Task: estimate the HSE06 result for KLaHf2S6 [P-31m, no. 162].
Answer: calculated E_g 2.93 eV

Q: What does HSE06 give for Ca2PbI6 [P-3m1, no. 164]?
A: The calculated E_g is 3.30 eV.

Q: What does r2SCAN+rVV10 give for Y2Se3 [Fddd, no. 70]?
A: The total magnetic moment per atom is 0.00 μB/atom.

Q: What does r2SCAN give for Mg2O(SO4) [I4_1/amd, no. 141] (no spin)?
A: The ρ is 3.00 g/cc and the energy of cohesion is 4.83 eV per atom.